First-principles data

Compound, Symmetry, Method, Volume [Å³ per atom]
monoclinic LaSrH5, "C2/m, monoclinic", r2SCAN meta-GGA, 13